| crystal | symmetry | system | method | remark | result | expt. |
|---|---|---|---|---|---|---|
| Fe<sub>5</sub>CuPd<sub>2</sub>N<sub>2</sub> | I4/mmm | - | SevenNet-l3i5 (machine-learned potential) | - | bulk modulus K 128 GPa | - |
| Ca<sub>2</sub>Au<sub>2</sub>Pb | P4/mbm | (100) surface plane, 11.9 Å thick | LDA | doubtful | density of electronic states g(E) within roughly 0.2 eV on either side of the Fermi level 0.499 states/eV per atom | - |
| alpha-quartz SiO<sub>2</sub> | P3<sub>1</sub>21 | (10-10) surface plane, 7.2 Å thick | PBE | - | theoretical band gap 2.02 eV | bulk SiO2 (quartz, P3121): band gap 9.0 eV (approximate) |
| tetragonal WSi2 | I4/mmm | - | MS2 | - | density of electronic states g(E) within roughly 0.4 eV on either side of the Fermi level 0.132 states/eV per atom | - |